Computed values

## PbLaKSeTe2 in Cmcm
HSE06 hybrid DFT results
theoretical smallest direct gap: 1.528 eV